At the DFT (PBEsol) level, 8H-carborundum (initially P63mc) shows an elastic constant C33 of 546.5 GPa, an elastic constant C44 of 160.9 GPa, a Voigt-Reuss-Hill Poisson ratio ν_VRH of 0.171, a theoretical Vickers hardness (H_v, empirical model) of 28.19 GPa, a v_L (polycrystal) of 12.10 km s⁻¹ and a v_t (polycrystal) of 7.619 km s⁻¹. When SiC (4-layer polytype, P63mc) is measured, the Knoop hardness is 23.98 GPa (ceramic, 300 g load, mixed 4H/6H, powder with 1.69 wt% O). When SiC (6H, P63mc) is measured, the Poisson's ratio is 0.17. When SiC (phase not stated) is measured, the longitudinal speed of sound is 12200 m/s, or 12.2 km/s (ceramic, density 3.1 g/cm3, acoustic microscopy pulse echo) and the transverse speed of sound is 7.49 km/s.